{"compound": "RbZnSb", "space_group": "P-6m2", "system": "on the lattice of RbZnAs", "method": "DFT-HSE06", "calculated VBM–CBM gap [eV]": 0.90}
{"compound": "HgBaAsH", "space_group": "#129", "system": "(001) plane strained biaxially by -0.5%", "method": "DFT-HSE06", "remark": "doubtful: it relaxed to a cell whose proportions differ from the given one's by over 8%", "calculated VBM–CBM gap [eV]": 0.00}
{"compound": "L21 InAu2Ti", "method": "DFT-PBEsol", "calculated VBM–CBM gap [eV]": 0.00}
{"compound": "AgSc2AsSe2", "space_group": "I-4m2", "system": "+3% uniaxial strain along [100]", "method": "vdW-DF3-opt2", "calculated VBM–CBM gap [eV]": 1.00}
{"compound": "Au2LaGeSi", "space_group": "#107", "method": "DFT-HSE06", "calculated VBM–CBM gap [eV]": 0.00}
{"compound": "Nb2YGe2", "space_group": "#139", "system": "cell parameters taken from YV2Ge2", "method": "DFT-HSE06", "calculated VBM–CBM gap [eV]": 0.00}
{"compound": "Al2GaInP4", "space_group": "#8", "system": "(001) plane strained biaxially by -1.5%", "method": "DFT (LDA)", "calculated VBM–CBM gap [eV]": 1.27}
{"compound": "CaTiCu2Ge", "space_group": "I-4m2", "method": "DFT-PBEsol", "calculated VBM–CBM gap [eV]": 0.00}
{"compound": "WZr3Si3Ge", "space_group": "Pm", "method": "DFT-HSE06", "calculated VBM–CBM gap [eV]": 0.00}
{"compound": "Zr2TiS3Se3", "space_group": "#156", "system": "cell parameters taken from HfZr2S3Se3", "method": "HSEsol", "calculated VBM–CBM gap [eV]": 1.05}
{"compound": "GeSi7", "space_group": "Amm2", "method": "GFN1-xTB (tight binding)", "calculated VBM–CBM gap [eV]": 0.25}
{"compound": "Al6PdLu2", "space_group": "#164", "method": "DFT-PBEsol", "calculated VBM–CBM gap [eV]": 0.00}